{"compound": "Al2In4PAs5", "space_group": "#1", "method": "GGA-PBEsol", "hole mass (harmonic mean over directions) [m_e]": 0.132, "energy of mixing from In6PAs5 and Al6PAs5 in the R3 structure [meV/atom]": 5.114}
{"compound": "Al5PSb4", "space_group": "I-4", "method": "GGA-PBEsol", "hole mass (harmonic mean over directions) [m_e]": 0.234, "shear modulus (Hill average) [GPa]": 31.58, "Young's modulus (Hill average) [GPa]": 80.44, "elastic constant C11 [GPa]": 94.95, "elastic constant C12 [GPa]": 37.87}
{"compound": "LaBiPbSnO6", "space_group": "#146", "method": "HSE06 hybrid DFT", "hole mass (harmonic mean over directions) [m_e]": 2.982}
{"compound": "Cs2KMoBr3Cl3", "space_group": "#42", "method": "DFT-LDA", "remark": "doubtful", "hole mass (harmonic mean over directions) [m_e]": 2.957}
{"compound": "Y3GaS6", "space_group": "#36", "method": "GGA-PBEsol", "remark": "doubtful", "hole mass (harmonic mean over directions) [m_e]": 0.547}
{"compound": "Ba2Cu2O3", "space_group": "C2/m", "method": "SG4", "remark": "doubtful", "hole mass (harmonic mean over directions) [m_e]": 3.691}
{"compound": "ordered Al2Se0.5S2.5", "space_group": "#8", "method": "r2SCAN+D3(BJ)", "hole mass (harmonic mean over directions) [m_e]": 0.807, "shear modulus (Hill average) [GPa]": 22.52, "Young's modulus (Hill average) [GPa]": 57.73, "energy of mixing from Al2S3 and Al2Se3 in the Cmc21 structure [meV/atom]": 10.89, "Poisson's ratio (Hill average)": 0.282}
{"compound": "Ti4Fe3RuAl8", "space_group": "#215", "method": "r2SCAN meta-GGA", "hole mass (harmonic mean over directions) [m_e]": 0.761, "energy of mixing from TiRuAl2 and TiFeAl2 in the F-43m structure [meV/atom]": 2.384}
{"compound": "ordered MoSe1.8Te0.2", "space_group": "#8", "method": "rev-vdW-DF2", "hole mass (harmonic mean over directions) [m_e]": 1.048}
{"compound": "InSb3S6", "space_group": "#36", "method": "DFT-LDA", "hole mass (harmonic mean over directions) [m_e]": 1.078}
{"compound": "K2PdCd2Cl8", "space_group": "#12", "method": "EV93", "remark": "doubtful", "hole mass (harmonic mean over directions) [m_e]": 5.891}
{"compound": "ordered Sc0.2In0.4Al0.4N", "space_group": "#8", "method": "r2SCAN+SOC", "remark": "doubtful", "hole mass (harmonic mean over directions) [m_e]": 1.443}
{"compound": "Bi3ScO6", "space_group": "#148", "method": "OFR2", "hole mass (harmonic mean over directions) [m_e]": 1.238, "median energy of the optical transitions [eV]": 5.587}
{"compound": "ordered K0.2Na0.8I", "space_group": "#139", "method": "r2SCAN meta-GGA", "hole mass (harmonic mean over directions) [m_e]": 1.065}
{"compound": "Ba5SrZrO8", "space_group": "#71", "method": "r2SCAN meta-GGA", "remark": "doubtful", "hole mass (harmonic mean over directions) [m_e]": 0.994}
{"compound": "Mg4SiGeO8", "space_group": "P3m1", "method": "GGA-PBEsol", "hole mass (harmonic mean over directions) [m_e]": 3.539, "shear modulus (Hill average) [GPa]": 64.47, "Young's modulus (Hill average) [GPa]": 163.0, "highest zone-centre vibration of the computed cell [cm⁻¹]": 927.1, "energy of mixing from Mg2SiO4 and Mg2GeO4 in the P-3m1 structure [meV/atom]": 1.180, "Poisson's ratio (Hill average)": 0.265}
{"compound": "LiCuAg2Cl4", "space_group": "#121", "method": "GGA-PBEsol", "hole mass (harmonic mean over directions) [m_e]": 2.095, "median energy of the optical transitions [eV]": 7.661, "energy of mixing from LiAg3Cl4 and LiCu3Cl4 in the I-42m structure [meV/atom]": 3.222}
{"compound": "FrAgS", "space_group": "Cmcm", "method": "GGA-PBEsol", "hole mass (harmonic mean over directions) [m_e]": 0.986, "shear modulus (Hill average) [GPa]": 5.23, "Young's modulus (Hill average) [GPa]": 13.00, "Poisson's ratio (Hill average)": 0.243, "longitudinal speed of sound in a polycrystal [km/s]": 1.622}
{"compound": "ordered Ga0.75Al0.125In0.125Se0.5S0.5", "space_group": "#8", "method": "r2SCAN+D3(BJ)", "hole mass (harmonic mean over directions) [m_e]": 0.390}
{"compound": "NaMg2AlS4", "space_group": "#121", "method": "BLYP", "remark": "doubtful", "hole mass (harmonic mean over directions) [m_e]": 1.995}
{"compound": "Ag3InTiSe4", "space_group": "#215", "method": "DFT-LDA", "hole mass (harmonic mean over directions) [m_e]": 0.568}
{"compound": "ordered Mg0.25Zn0.5Hg0.25Se0.25Te0.75", "space_group": "#6", "method": "HSEsol", "remark": "doubtful", "hole mass (harmonic mean over directions) [m_e]": 0.428}
{"compound": "Tl2O", "space_group": "R-3m", "system": "sheet, 2 layers", "method": "r2SCAN+rVV10", "hole mass (harmonic mean over directions) [m_e]": 0.597}
{"compound": "NiV2F12", "space_group": "P-1", "system": "sheet, 2 layers", "method": "HISS", "remark": "doubtful", "hole mass (harmonic mean over directions) [m_e]": 6.442}